{"formula": "SrZn2Ge2", "sg": "P-3m1", "xc": "SG4", "formation energy [eV/atom]": -0.2}
{"formula": "Ba3SeTe2", "sg": "P-3m1", "xc": "GGA-PBEsol", "formation energy [eV/atom]": -1.9}